Calculated properties

MEAM (force field) gives FePd3(100) in I4/mmm, No. 139 (5.8 Å thick layer) an E_surf of 1.98 J m⁻².